Calculated properties

[HSE06 on r2SCAN geometries] InGaZnO4 (amorphous, low density, 5.53 g/cm³), O atom (neighbours Zn at 2.02 Å (which has 4 O), In at 2.15 Å (6 O), In at 2.24 Å (6 O), In at 2.31 Å (5 O); 3.21 Å from the defect) at an O vacancy (charge +1; the missing O was bonded to 2 In and 1 Zn; nearest metals In at 2.1 Å, In at 2.1 Å, Zn at 2.7 Å, Zn at 3.6 Å and Zn at 3.7 Å) (remark: not checked against measurements; a learned potential made the glass; it may ionize in a larger cell; this form is never the stable one in HSE06): isotropic component of the ¹⁷O hyperfine tensor = -44.9 MHz, ¹⁷O hyperfine principal value (smallest in magnitude) = -38.1 MHz, intermediate-magnitude ¹⁷O A-tensor principal component = -38.4 MHz, ¹⁷O hyperfine principal value (largest in magnitude) = -58.3 MHz
[ωB97M-V/SMD//B3LYP-D4 with no outer waters] aqueous species MoF5(H2O)²⁻, octahedrally coordinated, quartet spin state: Mo charge in Knizia's intrinsic atomic orbital scheme = 1.55 e, mean IAO partial charge on the F ligands = -0.74 e, IAO charge on the water ligand = 0.15 e, IAO partial charge of the most positively charged hydrogen atom = 0.434 e, spin population ρs(Mo) = 2.76
[r2SCAN+rVV10] freestanding Hf0.5Zr0.5O2 membrane with (001) faces and 6 cation layers, derived from the monoclinic P21/c polymorph, alternate-plane Hf/Zr ordering, 2 O_ads (peroxo) per 27 Å² on each side (remark: not checked against measurements): mean M–(μ_3-O) bond distance on the face with the higher vacuum energy level = 2.06 Å, average Bader charge of 3-fold cation-coordinated oxygen at the higher-vacuum-level surface = -1.28 e, mean M–(μ_4-O) bond distance on the face with the higher vacuum energy level = 2.24 Å, average Bader charge of 4-fold cation-coordinated oxygen at the higher-vacuum-level surface = -1.37 e, mean bond length of peroxide O bound to 1 cation (at the face with the higher vacuum level) = 2.02 Å, mean Bader charge of peroxide O bound to 1 cation (at the face with the higher vacuum level) = -0.52 e
[r2SCAN+rVV10] Cu2O(100) with a bridging OH density of 5.6 nm⁻², as a model of the native oxide on Cu, reaction O-[C4H12NSi]* + Hf(NMe2)4 → O-Hf(NMe2)3* + [C4H12NSi]NMe2 (Hf(NMe2)4 = tetrakis(dimethylamido)hafnium) at a full inhibitor layer of bis(dimethylamino)dimethylsilane (bound by SiMe2(NMe2)2 + H* → SiC4H12N* + C2H7N; 1.4 per nm²), 1.43 nm² periodic slab model (remark: an unconfirmed saddle; other bonds change too): Bader partial charge on the reacting O atom in the transition-state structure = -1.48 e, Bader partial charge on the reacting Si atom in the transition-state structure = 3.11 e, Bader partial charge on the reacting Hf atom in the transition-state structure = 2.43 e, Bader partial charge on the reacting N atom in the transition-state structure = -1.25 e
[ωB97M-V without VV10//ωB97X-D3(BJ)] gaseous SiBrI, name: bromoiodosilylene: dipole moment μ = 0.93 D
[r2SCAN+rVV10] initially bare bixbyite In2O3(111) surface at an adsorbed HCl coverage of 3.4 nm⁻², in-plane supercell area: 1.78 nm2: E_VBM − E_vac of the slab = -7.02 eV, CBM of the slab vs. vacuum = -5.52 eV
[HSE06-D3(BJ)//r2SCAN+rVV10 with a ωB97M-V cluster correction] otherwise H-covered 4H-SiC(11-20), reaction C2H5* → H* + C2H4(g) (β-hydride elimination; the group's β H atom goes to the Si atom that bore the alkyl) at two bonded surface atoms (Si-C2H5 and C-H), 1.07 nm² cell (remark: not checked against measurements): ΔE_rxn (separated products) = 1.53 eV, pre-desorption reaction energy (to adsorbed products) = 1.30 eV, desorption energy E_des (gaseous product) = 0.23 eV
[HSE06 (partly with r2SCAN force constants) + T-matrix and Boltzmann transport] gallium(III) nitride, iron-on-gallium substitution (Fe_Ga), defect charge +1, spin moment 4 μB, concentration 1·10²⁰ cm⁻³, neglecting scattering by free electrons and holes (remark: the same calculation in r2SCAN missed its lab check on dopants that give free carriers; the defect's scattering is probably a little low; leaves out scattering by the defect's spin or reorientation; from a small supercell, whose images affect the defect strongly): phonon thermal conductivity normal to the c-axis at room temperature = 153 W m⁻¹ K⁻¹, phonon thermal conductivity parallel to the c-axis at room temperature = 151 W m⁻¹ K⁻¹
[ωB97M(2)//PBE0-D3(BJ)] gas-phase reaction SiMe3(OEt) + HF → SiMe3F + EtOH (remark: not checked against measurements): reaction enthalpy change, ΔH_rxn (298 K) = -43.7 kJ mol⁻¹
[DFT (PBEsol)] wolfram, substitutional iridium (Ir_W) (remark: this method missed its lab check): relaxation volume = -1.3 Å³, slope of the defect formation energy versus biaxial strain in the (110) plane (tensile positive) = 31 meV/%, slope of defect formation energy vs. axial tensile strain, uniaxial stress in the [100] direction = 12 meV/%
[r2SCAN+rVV10 with HSE06 band edges] 2H-tungsten(IV) selenide (P63/mmc), magnesium-on-tungsten substitution (Mg_W) (remark: such peaks were too low in GaN): photoluminescence peak energy for radiative recombination of a valence-band hole with the defect in charge state -2 = 1.03 eV
[PBE0-D3(BJ)//ωB97X-D3(BJ)] the gas-phase dissociative ionization e⁻ + CH3CHF → C2H3F⁺ + H + 2 e⁻, parent molecule: 1-fluoroethyl radical (remark: not checked against measurements): thermochemical onset at 0 K = 11.70 eV
[rev-vdW-DF2//r2SCAN+rVV10] clean silicon (001) surface with a 2×1 reconstruction, reaction Ga(C2H5)3(g) → Ga(C2H5)2* + C2H5* (dissociative adsorption; the two halves go to facing atoms of two dimer rows) at whichever two nearby dimer atoms give the lowest path (bare Si and bare Si), 2.36 nm² simulation cell (remark: not checked against measurements; a state with two lone dangling bonds may have a lower, spin-polarized form): reaction energy from separated reactants to product = -2.48 eV
[hybrid DFT (HSE06)] m-hafnium dioxide, selenium-on-oxygen substitution (Se_O), 4e site, 3 Hf + 1 O neighbors, mean distance 2.19 Å (remark: a further charge may be stable; a charge may not be stable): minimum stable charge q_min = -2 e
[HSE06//r2SCAN+rVV10] AlN(10-10), with one OH on each top Al and one H on each top N, after adsorbing 8.6 HCl per nm², removal of one surface atom as NH3(g), in-plane supercell area: 0.93 nm2 (remark: not checked against measurements; a rebuilt layer, which a real surface needn't reach; an upper bound; the starting surface has a lower form): lowest removal energy found among the sites, with any ligands supplied by the surface = 1.58 eV
[RPBE] H at the grain boundary of a Σ7 (321)[-111] symmetric tilt bicrystal of fcc Rh, number of solute atoms per unit GB area = 1.23 nm⁻² (remark: the same calculation in r2SCAN missed its lab check): energy change on moving the solute from its most stable bulk Rh site to the most stable segregation site (negative if bound) = -0.22 eV
[r2SCAN+rVV10 on rescaled rev-vdW-DF2 geometries] C in place of one Co atom 1.9 Å below the ferromagnetic Co(0001) surface, C relaxes off the site (remark: the same calculation in rev-vdW-DF2 missed its lab check on pure metals): E_f(C_Co) referenced to CH4(g) − 2 H2(g) and to FM bulk Co = 3.98 eV, seg. energy (ref. like site at depth 4.0 Å, negative favors this site) = -0.09 eV
[CCSD(T)//ωB97X-D3(BJ)] electron-impact ion-pair formation from gas-phase C2H6 giving C2H5⁺ and H⁻, parent molecule: ethane (remark: not checked against measurements): thermochemical onset at 0 K = 11.64 eV
[PBE0-D3(BJ)//ωB97X-D3(BJ)] dissociative attachment of a free electron to SiH2Cl2 (gas phase, products SiH2Cl⁻ and Cl) (remark: not checked against measurements): thermochemical onset at 0 K = 2.86 eV
[DFT (r2SCAN)] non-crystalline In–Ga–Zn oxide with [In]:[Ga]:[Zn] = 5:1:6, O atom (neighbours In at 2.11 Å (which has 5 O), In at 2.17 Å (5 O), In at 2.20 Å (5 O); 2.7 Å from the defect) at interstitial H (charge -1; as H on metal; nearest metals Zn at 1.7 Å, In at 2.0 Å, In at 2.8 Å, In at 3.0 Å and Zn at 3.1 Å) (remark: such values missed their lab check; a learned potential made the glass; usually not the lowest form at this charge): NQCC C_Q for ¹⁷O = 3.28 MHz, EFG asymmetry parameter η = 0.66
[RPBE] 3-atom bismuth cluster on oxygen-covered Ru(0001) (1/4 monolayer, hcp hollows, 2×2), most stable configuration found, no reaction with the surface (remark: the same calculation in r2SCAN+rVV10 missed its lab check; a cluster changed between flat and heaped in this method): energy released per atom when isolated adatoms aggregate into the cluster (positive if exothermic) = -0.11 eV, E_(N−1) + E1 − EN (adsorbed clusters and isolated adatom) = -0.02 eV, mean adsorption energy per atom relative to free atoms (positive = exothermic) = 2.90 eV
[PW6B95-D3(BJ)//ωB97X-D3(BJ)] vapor-phase addition reaction between Ta((CH3)3CN)(N(CH3)2)3 and CH3OH that yields Ta((CH3)3CNH)(N(CH3)2)3(CH3O) (remark: not checked against measurements): enthalpy change from reactants to products at 298 K = -102.3 kJ mol⁻¹
[optB88-vdW//rev-vdW-DF2] bond scission of adsorbed SiH2N(CH3)2 that gives N(CH3)2* and SiH2* on the Si-terminated (10-12) surface of NbSi2 (remark: the same calculation in rev-vdW-DF2 missed its lab check; the barrier may be too low, as DFT didn't follow the whole path): activation energy from the adsorbed reactant = 0.50 eV
[DD-PBE0] amorphous indium gallium zinc oxide (In:Ga:Zn = 3:2:1 in atomic ratio) with interstitial hydrogen, 174-atom supercell, sample 3 (remark: a learned potential made the glass; not checked against measurements): charge transition level ε(+1/-1) below the CBM using the lowest-energy site of each charge state (-1 state restricted to the hydride) = -0.77 eV, (+1/-1) charge transition level below the conduction band minimum, between the most stable site of each charge state = -0.53 eV
[r2SCAN ΔSCF on HSE06 geometries] Si(001) with an overlayer of SiO2 (model 3), Si atom (bonded to 1 H at 1.49 Å, 1 O at 1.62 Å and 2 Si at 2.30 to 2.32 Å; bonded to the added H; 2.6 Å into the Si from the interface) at a regular Si-Si bond with added 2 H (charge 0; 0.6 Å into the Si from the interface) in a stack (remark: atoms' shifts narrowly missed their lab check; one small model of the interface; atoms move off their sites; a lower structure may be missing; the frozen core made Si's shifts 12% too large in test molecules): Si 2p core-level shift (CLS) referenced to the same atom in the defect-free cell = 0.29 eV
[ωB97M-V//ωB97X-D3(BJ)] gaseous HSO2, name: hydridodioxosulfur: contribution of oxygen 2p atomic orbitals to the molecular orbital that loses an electron on vertical ionization = 51 %, contribution of sulfur 3p atomic orbitals to the molecular orbital that loses an electron on vertical ionization = 25 %, contribution of hydrogen 1s atomic orbitals to the molecular orbital that loses an electron on vertical ionization = 10 %, contribution of sulfur 3s atomic orbitals to the molecular orbital that loses an electron on vertical ionization = 10 %, share of the vertical-ionization hole orbital not accounted for by the isolated atoms' occupied shells = 5 %, √⟨r²⟩ of the orbital emptied upon vertical ionization = 1.5 Å
[DFT (r2SCAN)] polar orthorhombic (Pca21) HfO2 with Sm on 12.5% of the cation sites and compensating vacancies on 3.12% of the O sites, zero stress, single Hf28Sm4O62 SQS, single domain, axis 1 ∥ long axis, axis 3 ∥ P (fluorite reference) (remark: not checked against measurements): elastic stiffness constant C44 = 79 GPa, elastic stiffness constant C55 = 59 GPa, elastic stiffness constant C66 = 101 GPa
[DFT (r2SCAN)] amorphous In-Ga-Zn oxide (In:Ga:Zn = 1:1:4), In atom (neighbours O at 2.05, 2.06, 2.19, 2.24 and 2.30 Å; nearest metal Zn at 3.06 Å; 4.37 Å from the defect) at an O vacancy (charge +1; the missing O was bonded to 1 Ga and 2 Zn; nearest metals Ga at 1.8 Å, Zn at 2.0 Å, Zn at 2.3 Å, Zn at 3.1 Å and Zn at 3.1 Å) (remark: a learned potential made the glass; this form is never the stable one in HSE06): s-like net spin within the atom's PAW radius = 0.002 electrons, p component of the local spin magnetization in the PAW sphere = 0.002 electrons, d-projected spin population within the atomic PAW sphere = 0.000 electrons
[PBEsol with a finer k-mesh on r2SCAN+rVV10 geometries] Ru/o-Hf0.5Zr0.5O2/Ru stack in short circuit ((111)-oriented Pca2_1 film, (0001)-oriented metal), 6 cation planes thick, ordered alloy, hcp Ru strained to fit the film, abrupt single-domain model, polarization counted from cubic fluorite, with 1/2 O removed and 1/2 N added for each outermost cation at its top interface, polarized away from the top interface (remark: the same calculation in HSE06 missed its lab check): Schottky barrier for electrons ΦBn (P away from the contact) = 1.44 eV, φBn at the interface where P points from the film into the electrode = 1.75 eV, hole injection barrier at the electrode from which the polarization points away = 2.57 eV, p-type Schottky barrier with polarisation pointing towards the interface = 2.27 eV
[optB88-vdW//rev-vdW-DF2] dissociation of adsorbed SiF3N(CH3)2 into SiF2N(CH3)2* and F* on Si-terminated t-MoSi2(112) (tetragonal) (remark: not checked against measurements): ΔE_rxn (species adsorbed separately) = -1.00 eV
[CCSD(T)//ωB97X-D3(BJ)] the gas-phase dissociation WF(OH) → WF + OH (remark: not checked against measurements; a ground state's spin is unsure): bond dissociation energy D_0 = 5.42 eV
[DFT (PBEsol)] Ruddlesden-Popper Sr4Ti3O10 with 1 Hf for Ti in 2 formula units, stress-free, space group C2/m, the ideal Ruddlesden-Popper cell's axes a ≤ b (remark: not checked against measurements): a-axis length = 3.906 Å, cell parameter along the b axis = 3.906 Å, length of lattice vector c = 28.304 Å, unit-cell volume per formula unit (V/Z) = 215.92 Å³, mean interoctahedral B–X–B bond angle = 172.7 °